Computed values

Crystal; Case; Functional; Remark; Result
otherwise H-covered Ge(001)-2×1; reaction GeH3CH3(g) → GeH2CH3* + H* (dissociative adsorption) at the two atoms of one dimer (bare Ge and bare Ge), 2.56 nm² cell; transition-state theory on r2SCAN+rVV10; this method missed its lab check on barriers; "log10 r (r in s⁻¹ per free site), from the gas phase at 1 Torr and 300 °C 0.8; log10 r (r in s⁻¹ per free site), from the gas phase at 1 Torr and 400 °C 1.0; log10 r (r in s⁻¹ per free site), from the gas phase at 1 Torr and 500 °C 1.1; log10 k (s⁻¹) for barrier crossing from the adsorbed state, 300 °C 7.3; log10 k (s⁻¹) for barrier crossing from the adsorbed state, 400 °C 8.1; log10 k (s⁻¹) for barrier crossing from the adsorbed state, 500 °C 8.6"
amorphous-phase Al₂O₃, θ(F) = 7.2 nm⁻²; ligand transfer F* + Zn(C2H5)2 → C2H5* + ZnF(C2H5), which hands C2H5 to a top Al atom (originally bonded to 2 O and 2 F), lateral cell area of 1.11 nm²; transition-state theory on rev-vdW-DF2//r2SCAN+rVV10; "r2SCAN+rVV10 missed its lab check on barriers; one patch of a glass that a learned potential made; the products lie above the transition state; the surface is metastable, as it has a lower form"; "log10 r (r in s⁻¹ per free site) from the gas phase at 1 Torr, 150 °C 0.4; log10 r (r in s⁻¹ per free site) from the gas phase at 1 Torr, 250 °C 0.2; log10 r (r in s⁻¹ per free site) from the gas phase at 1 Torr, 350 °C 0.2; log10 k (k in s⁻¹) at 150 °C, starting from the adsorbed state 6.6; log10 k (k in s⁻¹) at 250 °C, starting from the adsorbed state 7.7; log10 k (k in s⁻¹) at 350 °C, starting from the adsorbed state 8.4"
amorphous Si₂N₂O surface bearing 1.7 NH₂ groups, 3.4 OH groups and 3.4 NH groups per square nanometer; etch step (*NH)2(*O)Si(OH) + HF(g) → (*NH)2SiF(OH) + *OH (HF breaking the Si-O back bond), at the silicon atom that originally has 1.62 and 1.66 Å Si-O bonds and 1.70 and 1.73 Å Si-N bonds, losing the 1.66 Å bond, 1.18 nm² per cell; transition-state theory on RPBE//r2SCAN+rVV10; "r2SCAN+rVV10 missed its lab check on barriers; a higher saddle may lie on the way; its edge-sharing tetrahedra may be unusually reactive; one patch of a glass that a learned potential made; one site of one small amorphous model; the surface is metastable, as it has a lower form"; "log₁₀ of the barrier-crossing rate (s⁻¹ per free site) from the gas phase at 250 °C and 1 Torr -10.8; log₁₀ of the barrier-crossing rate (s⁻¹ per free site) from the gas phase at 600 °C and 1 Torr -5.4; log₁₀ of the surface reaction rate constant k (s⁻¹) from the adsorbed state at 25 °C -18.9; log₁₀ of the surface reaction rate constant k (s⁻¹) from the adsorbed state at 250 °C -5.2; log₁₀ of the surface reaction rate constant k (s⁻¹) from the adsorbed state at 600 °C 2.1"
β-phase Si₃N₄(0001) with mixed surface termination, 6.0 NH₂ plus 6.0 NH per nm²; "etch step (*N)2SiF2 + HCl(g) → (*N)SiClF2 + *NH (HCl breaking the Si-N back bond; once the site has reacted with 1 HF; the site also has a dative bond to *NH2), lateral cell area of 1.50 nm²"; transition-state theory on HSE06-D3(BJ)//r2SCAN+rVV10; "r2SCAN+rVV10 missed its lab check on barriers; a higher saddle may lie on the way; a lower path may exist"; "log10 r (r in s⁻¹ per free site) from the gas phase at 1 Torr, 250 °C -17.3; log10 r (r in s⁻¹ per free site) from the gas phase at 1 Torr, 600 °C -9.5; log10 k (k in s⁻¹) at 25 °C, starting from the adsorbed state -37.7; log10 k (k in s⁻¹) at 250 °C, starting from the adsorbed state -16.2; log10 k (k in s⁻¹) at 600 °C, starting from the adsorbed state -4.7"
α-cristobalite SiO2(101) with 4.9 single silanols per nm²; "reaction O-SiHMe2* + NH3 → O-SiMe2(NH2)* + H2 (co-reactant's ligand exchange; following O-H* + SiH2Me2 → O-SiHMe2* + H2; the grafted Si is bonded to one O of the surface), 1.63 nm² cell"; transition-state theory on RPBE//r2SCAN+rVV10; r2SCAN+rVV10 missed its lab check on barriers; "log10 of the barrier-crossing rate in s⁻¹ per vacant site from the gas phase at 100 °C and 1 Torr -15.6; log10 of the barrier-crossing rate in s⁻¹ per vacant site from the gas phase at 200 °C and 1 Torr -12.2; log10 of the barrier-crossing rate in s⁻¹ per vacant site from the gas phase at 300 °C and 1 Torr -10.0; log10 of the barrier-crossing rate in s⁻¹ per vacant site from the gas phase at 400 °C and 1 Torr -8.4; log10 k for the surface reaction of the adsorbed reactant (k in s⁻¹, 100 °C) -9.0; log10 k for the surface reaction of the adsorbed reactant (k in s⁻¹, 200 °C) -4.8"
clean GaAs (110); "reaction NH3(g) → NH2* + H* (dissociative adsorption; NH2 goes to the Ga atom and H to the As atom) at two bonded surface atoms (bare Ga and bare As), 1.35 nm² slab cell"; transition-state theory on rev-vdW-DF2//r2SCAN+rVV10; r2SCAN+rVV10 missed its lab check on barriers; "log10 r (r in s⁻¹ per free site), from the gas phase at 1 Torr and 400 °C -4.1; log10 r (r in s⁻¹ per free site), from the gas phase at 1 Torr and 550 °C -2.9; log10 r (r in s⁻¹ per free site), from the gas phase at 1 Torr and 700 °C -2.0; log10 k (s⁻¹) for barrier crossing from the adsorbed state, 400 °C -1.2; log10 k (s⁻¹) for barrier crossing from the adsorbed state, 550 °C 1.4; log10 k (s⁻¹) for barrier crossing from the adsorbed state, 700 °C 3.2"
hydrogen-terminated Si(111) surface; "reaction GeCl4(g) + H* → GeCl3* + HCl(g) (exchange with a surface group; the two bonds swap partners) at a surface Si atom, 1.15 nm² slab cell"; transition-state theory on HSE06-D3(BJ)//r2SCAN+rVV10; not checked against measurements; "log10 r (r in s⁻¹ per free site), from the gas phase at 1 Torr and 400 °C -11.0; log10 r (r in s⁻¹ per free site), from the gas phase at 1 Torr and 600 °C -7.8; log10 r (r in s⁻¹ per free site), from the gas phase at 1 Torr and 800 °C -5.7; log10 r (r in s⁻¹ per free site), from the gas phase at 1 Torr and 1000 °C -4.3; log10 k (s⁻¹) for barrier crossing from the adsorbed state, 400 °C -2.9; log10 k (s⁻¹) for barrier crossing from the adsorbed state, 600 °C 0.8"